| Formula | Symmetry | System | Functional | Result | measured |
|---|---|---|---|---|---|
| zinc silicon nitride | P3m1 | - | PBEsol on HSE06 bands + SOC | electron mobility at 300 K (mean over directions) 461.7 cm²/(V s); electron mobility at 300 K (in the basal plane) 488.5 cm²/(V s); electron mobility at 300 K (along c) 408.1 cm²/(V s); electron mobility at 300 K (in the strained plane, on average) 488.5 cm²/(V s); electron mobility at 300 K (normal to the strained plane) 408.1 cm²/(V s); hole mobility at 300 K (mean over directions) 28.72 cm²/(V s) | - |
| Ca3NSb | Pm-3m | +3.6% uniaxial strain along [001] | PBEsol on HSE06 bands + SOC | electron mobility at 300 K (mean over directions) 180.5 cm²/(V s); electron mobility at 300 K (along the stress) 317.0 cm²/(V s); electron mobility at 300 K (across the stress, on average) 112.2 cm²/(V s); hole mobility at 300 K (mean over directions) 245.8 cm²/(V s); hole mobility at 300 K (along the stress) 164.2 cm²/(V s); hole mobility at 300 K (across the stress, on average) 286.6 cm²/(V s) | - |
| zinc monoxide | F4̄3m | -1% [001] uniaxial strain | PBEsol on HSE06 bands + SOC | electron mobility at 300 K (mean over directions) 306.9 cm²/(V s); electron mobility at 300 K (along the stress) 312.1 cm²/(V s); electron mobility at 300 K (across the stress, on average) 304.3 cm²/(V s) | unstrained ZnO (adamantine, P63mc): electron mobility 200 cm²/(V s) (300 K, Hall mobility) |
| cubic cadmium monosulfide | F4̄3m | (001) in-plane biaxial strain of -3.6% | PBEsol on HSE06 bands + SOC | electron mobility at 300 K (mean over directions) 389.5 cm²/(V s); electron mobility at 300 K (in the strained plane, on average) 384.8 cm²/(V s); electron mobility at 300 K (normal to the strained plane) 398.9 cm²/(V s); hole mobility at 300 K (mean over directions) 42.23 cm²/(V s); hole mobility at 300 K (in the strained plane, on average) 42.79 cm²/(V s); hole mobility at 300 K (normal to the strained plane) 41.11 cm²/(V s) | unstrained CdS (sphalerite, F-43m): electron mobility 20 cm²/(V s); unstrained CdS (wurtzite, P63mc): hole mobility 50 cm²/(V s) (300 K) |
| cadmium(II) telluride | - | (001) in-plane biaxial strain of -1.2% | PBEsol on HSE06 bands + SOC | electron mobility at 300 K (mean over directions) 1324 cm²/(V s); electron mobility at 300 K (in the strained plane, on average) 1326 cm²/(V s); electron mobility at 300 K (normal to the strained plane) 1319 cm²/(V s); hole mobility at 300 K (mean over directions) 126.9 cm²/(V s); hole mobility at 300 K (in the strained plane, on average) 137.8 cm²/(V s); hole mobility at 300 K (normal to the strained plane) 105.3 cm²/(V s) | CdTe (F-43m): hole mobility 100 cm²/(V s) (300 K, undoped); unstrained CdTe (zincblende, F-43m): electron mobility 1050 cm²/(V s) (300 K, high purity) |
| diberyllium carbide | Fm3̄m | - | PBEsol on HSE06 bands + SOC | electron mobility at 300 K (mean over directions) 2236 cm²/(V s); electron mobility at 300 K (in the strained plane, on average) 2236 cm²/(V s); electron mobility at 300 K (normal to the strained plane) 2236 cm²/(V s); hole mobility at 300 K (mean over directions) 882.0 cm²/(V s); hole mobility at 300 K (in the strained plane, on average) 882.0 cm²/(V s); hole mobility at 300 K (normal to the strained plane) 882.0 cm²/(V s) | - |
| ordered In₀.₅Ga₀.₅N | P3m1 | (0001) in-plane biaxial strain of +1.2% | PBEsol on HSE06 bands + SOC | electron mobility at 300 K (mean over directions) 1741 cm²/(V s); electron mobility at 300 K (in the strained plane, on average) 1696 cm²/(V s); electron mobility at 300 K (normal to the strained plane) 1830 cm²/(V s); hole mobility at 300 K (mean over directions) 46.23 cm²/(V s); hole mobility at 300 K (in the strained plane, on average) 53.21 cm²/(V s); hole mobility at 300 K (normal to the strained plane) 32.26 cm²/(V s) | - |
| YScAl₂N₄ | R3̄m | - | PBEsol on HSE06 bands + SOC | electron mobility at 300 K (mean over directions) 372.4 cm²/(V s); electron mobility at 300 K (in the basal plane) 367.2 cm²/(V s); electron mobility at 300 K (along c) 382.7 cm²/(V s); hole mobility at 300 K (mean over directions) 278.7 cm²/(V s); hole mobility at 300 K (in the basal plane) 161.3 cm²/(V s); hole mobility at 300 K (along c) 513.3 cm²/(V s) | - |